[HSE06 on r²SCAN geometries] a-InGaZnO₄ cooled at a rate of 3 × 10¹² K/s, Ga atom (bonded to 4 O; 3.54 Å from the defect) at an O vacancy holding one H (charge +1; as H on metal; the missing O was bonded to 1 In, 1 Ga and 2 Zn; nearest metals Ga at 1.9 Å, Zn at 2.1 Å, Zn at 2.5 Å, In at 2.6 Å and Ga at 3.5 Å) (remark: such values missed their lab check; a learned potential made the glass): ⁷¹Ga QCC (C_Q) = 11.4 MHz